First-principles data

Formula & Space group & Theory & Result \\
\hline
corundum-type Mg$_4$Ta$_2$O$_9$ & #165 & r2SCAN shifted to the HSE06 gap & RI at 589 nm (polarization ⊥ c) 1.94; refractive index n in the crystallographic c direction at λ = 589 nm 1.88 \\
CsAgBrCl & #129 & r2SCAN+rVV10 shifted to the HSE06 gap & RI at 589 nm (polarization ⊥ c) 1.85; refractive index n in the crystallographic c direction at λ = 589 nm 1.82 \\
CaB2O4 & Pbcn & r2SCAN shifted to the HSE06 gap & refractive index n$_a$ at 589 nm 1.69; real part of the refractive index for E ∥ b at 589 nm 1.65; refractive index n in the crystallographic c direction at λ = 589 nm 1.59 \\
La$_6$CrGe$_2$Se$_{14}$ & #1 & r2SCAN+rVV10 shifted to the HSE06 gap & refractive index at 589 nm at 59° to the c axis 2.67; refractive index at 589 nm at 40° to the c axis 2.79; n(589 nm) at 28° from the a axis 2.87 \\
Rb$_2$RuBrCl$_5$ & #107 & r2SCAN+rVV10 shifted to the HSE06 gap & RI at 589 nm (polarization ⊥ c) 1.87; refractive index n in the crystallographic c direction at λ = 589 nm 1.51 \\
SrYbI$_2$F$_2$ & #99 & r2SCAN shifted to the HSE06 gap+SOC & RI at 589 nm (polarization ⊥ c) 1.95; refractive index n in the crystallographic c direction at λ = 589 nm 1.87 \\
BaPd2SnS4 & C2 & r2SCAN shifted to the HSE06 gap & n(589 nm) at 12° from the a axis 1.90; refractive index at 589 nm at 29° to the c axis 3.03; real part of the refractive index for E ∥ b at 589 nm 3.53 \\
C$_6$H$_{16}$Cl$_2$N$_2$O$_3$ & #4 & r2SCAN+rVV10 shifted to the HSE06 gap & n(589 nm) at 30° from the a axis 1.55; real part of the refractive index for E ∥ b at 589 nm 1.58; refractive index at 589 nm at 47° to the c axis 1.60 \\
BaCuOsO$_6$ & #5 & r2SCAN shifted to the HSE06 gap & n(589 nm) at 19° from the a axis 2.03; refractive index at 589 nm at 23° to the c axis 2.51; real part of the refractive index for E ∥ b at 589 nm 3.08 \\
Sr2EuCu2NbO8 & I4/mcm & r2SCAN shifted to the HSE06 gap & RI at 589 nm (polarization ⊥ c) 2.71; refractive index n in the crystallographic c direction at λ = 589 nm 2.19 \\
MgScInBr$_6$ & #149 & r2SCAN+rVV10 shifted to the HSE06 gap & RI at 589 nm (polarization ⊥ c) 2.07; refractive index n in the crystallographic c direction at λ = 589 nm 2.10 \\
Tl$_2$PbTa$_2$O$_7$ & #139 & r2SCAN shifted to the HSE06 gap & RI at 589 nm (polarization ⊥ c) 2.46; refractive index n in the crystallographic c direction at λ = 589 nm 2.45 \\